Rb3Re2NCl10 (I4/mmm, tetragonal) | r2SCAN+rVV10 | principal component of the electric field gradient at the rhenium site: -20.8 ×10²¹ V/m² | EFG asymmetry parameter η at the Re site: 0.00 | magnitude of e²qQ/h at the Re site: 978 MHz | position of the highest-frequency peak in the rhenium NQR spectrum: 293 MHz | principal component of the electric field gradient at the nitrogen site: -5.38 ×10²¹ V/m² | EFG asymmetry parameter η at the N site: 0.00
LaNi4In (F-43m, cubic) | r²SCAN | volume: 15.2 A^3/atom
CaLa6Se8 (Fm-3m, cubic) | r2SCAN+rVV10 | 5d orbital population per La atom (occupied states): 2.0 | 4f orbital population per La atom (occupied states): 0.2 | centroid of the occupied La 4f PDOS (EF = 0): -2.74 eV | 4p orbital population per Se atom (occupied states): 4.6 | centroid of the occupied Se 4p PDOS (EF = 0): -3.94 eV
Rb2Na2P2Se6 (C2/m) | r2SCAN+rVV10 | principal component of the electric field gradient at the rubidium site: -4.69 ×10²¹ V/m² | EFG asymmetry parameter η at the Rb site: 0.63 | magnitude of e²qQ/h at the Rb site: 15.1 MHz | position of the highest-frequency peak in the rubidium NQR spectrum: 8.05 MHz | principal component of the electric field gradient at the sodium site: 0.045 ×10²¹ V/m² | EFG asymmetry parameter η at the Na site: 0.53